r2SCAN ΔSCF on r2SCAN+rVV10 geometries run on adsorbate-free Co(0001), surface Co atom (bonded to 9 Co, and to C of the adsorbate; 0.1 Å above the adsorbate-free surface's top heavy atom; one of 5 alike) beside the adsorbed product of the step ZnEt* → Zn* + Et* (earlier: ZnEt2 dissociates at its bond to Et), at a coverage of 1.19/nm² (remark: its lab check passed, but had no case like this; the product may have lower forms; about the mean of a spin-split line) finished: core-level Co 2p3/2 binding-energy shift (relative to the substrate's own line) = -0.07 eV, initial-state part of the Co 2p3/2 shift (relative to the substrate's own line) = -0.07 eV, final-state (screening) part of the Co 2p3/2 shift (relative to the substrate's own line) = 0.00 eV